The recoil ejection of SiF(NH2) from the surface of reconstructed amorphous Si3N4 with NH2 and NH, plus 3.4 HF per nm² (SiF(NH2) launched as a whole with 14.58 eV along the outward normal, its Si having 2 bonds to surface N and lying 2.02 Å below the outermost atom, 1.16 nm² surface cell, T = 0 K, single trajectory) was studied in r²SCAN molecular dynamics (remark: a learned potential made the glass), where its Δz(SiF(NH2), t = 8.08 fs) equals 0.520 Å, its Δz(SiF(NH2), t = 16.67 fs) equals 1.00 Å, its Δz(SiF(NH2), t = 29.27 fs) equals 1.54 Å, its Δz(SiF(NH2), t = 47.19 fs) equals 2.00 Å, its Δz(SiF(NH2), t = 81.17 fs) equals 2.52 Å and its Δz(SiF(NH2), t = 119.64 fs) equals 3.02 Å.